Compound	Space group	System	Theory	Result
Cd1 Sn1 Te4 Zn2	I-4, #82	(001) plane strained biaxially by -0.75%	DFT-r2SCAN	energy relative to the unstrained cell 0.463 meV/atom; mean in-plane stress, positive in tension -0.264 GPa
Ag6 Ge2 O7	P21, #4	ε_[001] = +2%, uniaxial	DFT-PBEsol	energy relative to the unstrained cell 0.314 meV/atom; uniaxial stress, positive in tension 0.317 GPa
Al1 Ge1 O5 Y1	Pbam, #55	(010) plane strained biaxially by +3%	DFT-PBEsol	energy relative to the unstrained cell 18.60 meV/atom; mean in-plane stress, positive in tension 8.927 GPa
In2 Ni1 Yb1	Cmcm, #63	ε_[010] = -3%, uniaxial	MACE-MPA-0 (machine-learned potential)	energy relative to the unstrained cell 2.854 meV/atom; uniaxial stress, positive in tension -1.444 GPa
CaGa4O7	C2/c	+0.8% uniaxial strain along [100]	DFT-PBEsol	energy relative to the unstrained cell 0.199 meV/atom; uniaxial stress, positive in tension 0.723 GPa
Al3 La2 Pd4 Si1	P-4m2, #115	(100) plane strained biaxially by +1.6%	PET-MAD-S 1.6 (machine-learned potential)	energy relative to the unstrained cell 4.831 meV/atom; mean in-plane stress, positive in tension 2.437 GPa
H1 Li2 P1 S4	P1, #1	uniaxially strained by -3% along [100], zero transverse strain	DFT-r2SCAN	energy relative to the unstrained cell 2.674 meV/atom; uniaxial stress, positive in tension -1.319 GPa
Pb1 Pd2 Sc2	P4/mbm, #127	(110) plane strained biaxially by -1.5%	DFT-HSE06	energy relative to the unstrained cell 4.211 meV/atom; mean in-plane stress, positive in tension -2.464 GPa